DFT results

## otherwise H-covered 4H-SiC(0001) with bilayer steps, reaction H(g) + CH3* → CH2* + H2(g) (abstraction by a radical) at a surface C atom at a step's edge, a neighbouring C bears H, 2.62 nm² cell
transition-state theory on HSE06-D3(BJ)//r²SCAN+rVV10 results
remark: r2SCAN+rVV10 missed its lab check on barriers
log10 of the gas-surface reaction rate in s⁻¹ per free site at a reactant gas pressure of 1 Torr and 1100 °C: 4.5
log10 of the gas-surface reaction rate in s⁻¹ per free site at a reactant gas pressure of 1 Torr and 1350 °C: 4.7
log10 of the gas-surface reaction rate in s⁻¹ per free site at a reactant gas pressure of 1 Torr and 1600 °C: 4.8

## second intermediate along the NH3-mediated Si–N hydrolysis pathway of an aqueous Si(NH2)3-NH2 cluster representing Si3N4, 3 further explicit waters, etchant at 1 mol/L, associative path; at this point: adduct
B3LYP-D4/C-PCM results
Si–N_LG distance (LG: leaving group): 1.775 Å
new-bond length d(Si–O): 1.743 Å
angle θ between the newly formed bond and the bond to the leaving group (LG): 95 °